Computed values

amorphous SiO2 surface with an OH density of 4.1 nm⁻², reaction O-H* + HfCp2Cl2 → O-Hf(C5H5)2Cl* + HCl (HfCp2Cl2 = dichlorobis(cyclopentadienyl)hafnium) at a full inhibitor layer of (dimethylamino)trimethylsilane (bound by SiMe3(NMe2) + H* → SiC3H9* + C2H7N; 2.8 per nm²), 1.45 nm² surface unit cell
functional: r²SCAN+rVV10
remark: not checked against measurements; a higher saddle may lie on the way; one patch of a glass that a learned potential made; the slab has a lower form
ΔETS (vs. separated reactants): 2.55 eV
reaction barrier from the adsorbed state: 3.18 eV
change in transition-state energy on inhibition, inhibited minus uninhibited, most favourable site on each surface: 3.00 eV

bare W(110) slab, reaction HfCp(OMe)3 → C8H13HfO3* + H* (by C-H scission; HfCp(OMe)3 = (cyclopentadienyl)trimethoxohafnium) at a full inhibitor layer of butanethiol (bound by BuSH → C4H9* + S* + ½ H2; 2.7 per nm²), less one molecule per cell,, 1.48 nm² surface unit cell
functional: optB88-vdW//r²SCAN+rVV10
remark: not checked against measurements
ΔETS (vs. separated reactants): -0.98 eV
change in transition-state energy on inhibition, inhibited minus uninhibited, most favourable site on each surface: 1.46 eV
E(adsorbed products) − E(separated reactants): -2.25 eV